First-principles data

Calculations on delafossite AgInO2 (shear strain of +3.38% between the [1-100] and [11-20] directions) with r²SCAN yield an effective mass of electrons of 0.32 m0.
With PBEsol, we obtain for CdO6Sr2U (Fm-3m) a volume per atom of 15 Å³/atom.